Calculated properties

DD-PBE0 on HSE06 geometries run on cubic BN (boron nitride) (space group F4̄3m), O(N)–S(N) center, charge +1, spin 1/2, about Cs symmetry, nucleus: N with 4 B at 1.55 to 1.57 Å, 3.68 Å from the atom with the most spin, mean of 2 alike (remark: this charge is never the stable one) finished: isotropic ¹⁴N hfcc = 9.42 MHz, ¹⁴N anisotropic hyperfine constant b (A∥ = a + 2b) = 0.39 MHz, CQ(¹⁴N) = -0.18 MHz, ∫(ρ↑ − ρ↓) dV over the atom's Voronoi cell = 0.009 electrons
HSE06 run on wurtzite GaN (space group P63mc), Pd on Ga's site, charge +1, spin 1, about C3v symmetry, nucleus: N with 1 Pd at 1.97 Å and 3 Ga at 2.00 Å, 1.97 Å from the atom with the most spin finished: isotropic ¹⁴N hfcc = 1.23 MHz, ¹⁴N anisotropic hyperfine constant b (A∥ = a + 2b) = -1.97 MHz, CQ(¹⁴N) = 4.37 MHz, η_EFG = 0.00, ∫(ρ↑ − ρ↓) dV over the atom's Voronoi cell = 0.003 electrons, spin-up minus spin-down s occupation in the atom's PAW sphere = 0.001 electrons
PBEsol on HSE06 geometries run on w-aluminum nitride, Mg(Al)–Si(Al) center, charge +1, spin 1/2, about C1 symmetry, nucleus: N with 4 Al at 1.89 to 1.90 Å, 2.91 Å from the atom with the most spin finished: isotropic ¹⁴N hfcc = 1.45 MHz, ¹⁴N anisotropic hyperfine constant b (A∥ = a + 2b) = 3.12 MHz, CQ(¹⁴N) = 0.38 MHz, ∫(ρ↑ − ρ↓) dV over the atom's Voronoi cell = 0.060 electrons
DD-PBE0 on HSE06 geometries run on beta-silicon nitride (space group P6₃/m), Hf(Si)–Va(N) center, charge -2, spin 1/2, on the N site with 3 Si at a mean 1.74 Å, about Cs symmetry, nucleus: N with 3 Si at 1.72 to 1.74 Å, 3.6 Å from the atom with the most spin, mean of 2 alike finished: isotropic ¹⁴N hfcc = 6.69 MHz, ¹⁴N anisotropic hyperfine constant b (A∥ = a + 2b) = 1.24 MHz, CQ(¹⁴N) = -2.34 MHz, ∫(ρ↑ − ρ↓) dV over the atom's Voronoi cell = 0.038 electrons